At the r2SCAN meta-GGA level, Ca5Ir2Zn5 in C2/m, monoclinic shows a volume of 23.3 Å³ per atom.
According to r2SCAN meta-GGA, TiCu5 in F-43m, cubic has a formation energy of -0.01 eV per atom.
At the r2SCAN meta-GGA level, Lu3Au3Sb4 in I-43d shows a shear modulus of 41.4 GPa, a Young's modulus of 108 GPa, a Poisson ratio of 0.30, a density of 11.3 g/cm³, a hydrostatic bulk modulus of 90.1 GPa and a universal anisotropy index of 0.00.
At the r2SCAN meta-GGA level, NiPd2 in Pnma, orthorhombic shows a states at the Fermi level of 0.71 per eV per atom.
According to r2SCAN meta-GGA, FeRh5Ir2 in I4/mmm, tetragonal has a states at the Fermi level per eV per atom of its element (Fe 3d) of 0.55, a states at the Fermi level per eV per atom of its element (Rh 4d) of 0.82 and a states at the Fermi level per eV per atom of its element (Ir 5d) of 1.07.
At the r2SCAN+rVV10 level, Sn2OBr2 in C2/m, monoclinic shows a computed least direct gap with spin-orbit coupling of 1.82 eV.
At the r2SCAN meta-GGA level, Gd3AgSnS7 in P63 shows a band centre from the valence band top (filled shells, Sn 5s) of -8.41 eV, an electrons per atom (filled shells, Sn 5p) of 1.9, an electrons per atom (filled shells, S 3p) of 4.7 and a band centre from the valence band top (filled shells, S 3p) of -2.33 eV.
At the r2SCAN meta-GGA level, NiPd8Ga2 in C2/m, monoclinic shows a net magnetic moment of 0.11 μB per atom.